[SevenNet-l3i5 (machine-learned potential)] CuNbO3 (C2/m): Hill-averaged shear modulus GH = 23.58 GPa, Hill-averaged Young's modulus = 62.27 GPa, polycrystalline Poisson's ratio ν (Hill average) = 0.320, speed of sound (longitudinal, polycrystalline) = 4.407 km/s, transverse sound velocity vt of the polycrystalline aggregate = 2.267 km/s, Debye temperature from elastic wave velocities = 307.9 K
[MACE-MPA-0 (machine-learned potential)] NbCu₃ (No. 139): Hill-averaged shear modulus GH = 44.38 GPa, Hill-averaged Young's modulus = 122.8 GPa, polycrystalline Poisson's ratio ν (Hill average) = 0.383
[MACE-MPA-0 (machine-learned potential)] CoAu2AgIn (P3m1): Hill-averaged shear modulus GH = 19.45 GPa, Hill-averaged Young's modulus = 54.44 GPa, elastic constant C11 = 118.2 GPa, elastic constant C12 = 93.08 GPa, elastic constant C13 = 61.10 GPa, elastic constant C33 = 146.5 GPa
[MACE-MPA-0 (machine-learned potential)] Cr2PtB2 (Immm) (remark: not the ground state; doubtful: the cell is unstable against strain in DFT): Hill-averaged shear modulus GH = 75.08 GPa, Hill-averaged Young's modulus = 203.9 GPa, polycrystalline Poisson's ratio ν (Hill average) = 0.358, speed of sound (longitudinal, polycrystalline) = 5.706 km/s, transverse sound velocity vt of the polycrystalline aggregate = 2.685 km/s, Debye temperature from elastic wave velocities = 414.5 K